Simulation summary

Calculations on the recoil ejection of Br from the surface of surface of amorphous HfO<sub>2</sub>, initially bare, where 0.8 O per nm² are each replaced by 2 Br (PKA: Br with 2 Br–Hf bonds to the surface, depth from topmost atom: 0.40 Å, direction: outward normal, cell: 1.19 nm², temperature: 0 K) with r2SCAN molecular dynamics (remark: not checked against measurements; a learned potential made the glass) yield an outward kinetic energy of escaped bromine (estimated, 7.637 eV recoil) of 1.41 eV.